Simulation summary

1. C solute at the Cu Σ5(310)[001] STGB (fcc), boundary loaded with 1.24 solute atoms per nm²: r2SCAN (remark: this method missed its lab check) ΔE_seg of the lowest-energy segregation site vs. the most stable bulk Cu site (negative = favourable) -0.96 eV